Formula & Space group & Case & Theory & Electron affinity [eV] \\
\hline
titanite-type CaSi2O5 & C2/c & (100) surface, ending in O over O and CaSi2O, from the bulk band edges & r²SCAN & 1.15 \\